crystal, space group, functional, computed band gap [eV]
gadolinium manganese silicide GdMn2Si2, I4/mmm, mBEEF, 0.00
zirconium tantalum selenide Zr2TaSe6, R-3, HSE06+D3(BJ), 0.00